Computed values

Formula & Symmetry & Case & Functional & Remark & Result \\
\hline
Sc$_2$CoGa & Fm$\bar{3}$m & - & MACE-MPA-0 (machine-learned potential) & not the ground state & enthalpy of formation -0.5 eV per atom \\
A15 Cr$_3$Si & - & silver at the chromium position, 1/24 substitution & DFT-r2SCAN & - & DOS near E$_F$ (about ±0.4 eV) 0.720 states/eV per atom \\
MgNi6In5 & C2/m & - & DFT-r2SCAN & - & enthalpy of formation -0.1 eV per atom \\
InGa2As3 & Pmm2 & neutral As-on-In antisite, 24-atom cell, from the pure elements & DFT-r2SCAN & - & formation enthalpy 2.0 eV \\
Ga$_3$SiCN$_3$ & Pm & neutral native silicon interstitial, 32-atom supercell, referenced to the pure elements & PET-OMat-S+D3(BJ) (machine-learned potential) & - & formation enthalpy 7.8 eV \\
SrPt$_2$GaGe & P4/nmm & - & DFT-PBEsol & - & K$_0$ 106 GPa \\
Sr$_2$CaNbO$_6$ & P2$_1$/c & neutral vacancy on the oxygen sublattice (site 2 of 3), supercell size: 40 atoms & DFT-r2SCAN & - & maximum host-atom displacement 0.363 Å \\
CaCo$_2$SiP & I4mm & neutral vacancy on the silicon sublattice, 25-atom supercell, referenced to the pure elements & DFT-HSE06 & doubtful: it includes the strain energy of another functional's geometry & formation enthalpy 3.0 eV \\